Computed values

binary-encounter-Bethe (BEB) theory on G0W0 levels//ωB97X-D3(BJ) gives gaseous MoCpCl(CO) (name: carbonylchloro(cyclopentadienyl)molybdenum) (remark: not checked against measurements) a σ$_{max}$ (total electron-impact ionization) of 24.3 Å² and an incident electron energy at maximum ionization cross section of 72 eV.
binary-encounter-Bethe (BEB) theory on G0W0 levels//ωB97X-D3(BJ) predicts that gaseous InMe3(CO) (name: carbonyltrimethylindium) (remark: this method missed its lab check) has a σ$_{max}$ (total electron-impact ionization) of 17.6 Å².
binary-encounter-Bethe (BEB) theory on G0W0 levels//ωB97X-D3(BJ) predicts that gaseous Ni(MeCp)H (name: hydrido(methylcyclopentadienyl)nickel) (remark: not checked against measurements) has a σ$_{max}$ (total electron-impact ionization) of 18.1 Å² and an incident electron energy at maximum ionization cross section of 82 eV.
binary-encounter-Bethe (BEB) theory on G0W0 levels//ωB97X-D3(BJ) gives gaseous BMe(NEtMe) (name: (ethylmethylamido)(methyl)boron) (remark: this method missed its lab check) a σ$_{max}$ (total electron-impact ionization) of 16.7 Å².
binary-encounter-Bethe (BEB) theory on Hartree-Fock orbitals with an ωB97M-V threshold predicts that gaseous SiMe(NHMe) (name: methyl(methylamido)silicon) (remark: this method missed its lab check) has a σ$_{max}$ (total electron-impact ionization) of 11.7 Å².
binary-encounter-Bethe (BEB) theory on G0W0 levels//ωB97X-D3(BJ) gives gaseous SiH3SiH (name: silylsilylene) (remark: this method missed its lab check) a σ$_{max}$ (total electron-impact ionization) of 9.55 Å².